gas-phase ion-pair formation e⁻ + CrCpF → CrCp⁺ + F⁻ + e⁻
functional: r²SCAN-D4//ωB97X-D3(BJ)
remark: not checked against measurements
thermochemical threshold energy at 0 K: 8.72 eV

gas-phase ion-pair formation e⁻ + AlMe2(acac) → AlMe(acac)⁺ + CH3⁻ + e⁻, acac: acetylacetonato
functional: CCSD(T)//ωB97X-D3(BJ)
remark: not checked against measurements
thermochemical threshold energy at 0 K: 8.62 eV

gas-phase dissociative electron attachment e⁻ + InMe2(iPr-amd) → InMe2 + iPr-amd⁻, iPr-amd: N,N'-diisopropylacetamidinato
functional: r²SCAN-D4//ωB97X-D3(BJ)
remark: not checked against measurements
thermochemical threshold energy at 0 K: 1.72 eV

the gas-phase dissociative ionization e⁻ + ScCl2(NMe2) → ScCl2⁺ + NMe2 + 2 e⁻
functional: ωB97M-V//ωB97X-D3(BJ)
remark: not checked against measurements
thermochemical threshold energy at 0 K: 10.99 eV

gas-phase dissociative electron attachment e⁻ + TiPh(OMe)3 → Ti(OMe)3 + Ph⁻
functional: ωB97M-V//ωB97X-D3(BJ)
remark: not checked against measurements
thermochemical threshold energy at 0 K: 1.65 eV

gas-phase ion-pair formation e⁻ + MoCl5(py) → MoCl5⁻ + pyridine⁺ + e⁻, py: pyridine
functional: B2GP-PLYP-D3(BJ)//ωB97X-D3(BJ)
remark: not checked against measurements
thermochemical threshold energy at 0 K: 6.39 eV

gas-phase dissociative electron attachment e⁻ + Ti(NCO)(NMe2)3 → Ti(NMe2)3⁻ + NCO
functional: r²SCAN-D4//ωB97X-D3(BJ)
remark: not checked against measurements; a ground state's spin is unsure
thermochemical threshold energy at 0 K: 5.01 eV

the gas-phase ion-pair formation e⁻ + Co(CO)(NO)(NMe3) → Co(CO)(NMe3)⁺ + NO⁻ + e⁻
functional: PBE0-D3(BJ)//ωB97X-D3(BJ)
remark: not checked against measurements
thermochemical threshold energy at 0 K: 7.22 eV